Calculated properties

PBEsol run on CoCu5 [R-3m] finished: density of states within about 0.4 eV of the Fermi level = 0.812 states/eV per atom, spin polarisation near the Fermi level = -56.82 %, largest spin moment on one atom = 1.424 μB
revPBE run on Hf3P2S3 [P-62m] finished: density of states within about 0.4 eV of the Fermi level = 0.167 states/eV per atom
r²SCAN+rVV10 run on ThCr2Si2-type YIr2Si2, neutral N interstitial, calculated in a cell of 25 atoms finished: density of states within about 0.4 eV of the Fermi level = 0.248 states/eV per atom
PBEsol run on AgCu2Sn [P-6m2, hexagonal] finished: density of states within about 0.4 eV of the Fermi level = 0.415 states/eV per atom
r²SCAN+rVV10 run on W2MoCrN4 [P-3m1, trigonal], neutral W vacancy, calculated in a cell of 32 atoms finished: density of states within about 0.4 eV of the Fermi level = 0.295 states/eV per atom, spin polarisation near the Fermi level = -2.78 %, largest spin moment on one atom = 2.791 μB
PBEsol run on shandite-type Rh3Pb2Se2 finished: density of states within about 0.4 eV of the Fermi level = 0.494 states/eV per atom
PBEsol run on Au3Ag5 [P-6m2, hexagonal], neutral Ag vacancy (site 1 of 3), calculated in a cell of 24 atoms finished: density of states within about 0.4 eV of the Fermi level = 0.288 states/eV per atom
LDA run on Si2CGe [P3m1, trigonal], Ga replacing Si (3-fold site), 1 out of 18 finished: density of states within about 0.4 eV of the Fermi level = 0.161 states/eV per atom